First-principles data

[r2SCAN] HfAuZn2 [F-43m]: mean Bader basin volume (Hf) = 13.9 Å³, mean Bader basin volume (Au) = 23.1 Å³, mean Bader basin volume (Zn) = 14.8 Å³
[r2SCAN] SrGaSbO5 [C2/c]: volume = 13.4 Å³ per atom
[r2SCAN+U] NiTiTeO6 [P-31c]: mean spins with what they induce (Ni) = 2 μB
[r2SCAN] Mg3RuRh2In3 [P-62m]: states at the Fermi level = 0.38 per eV per atom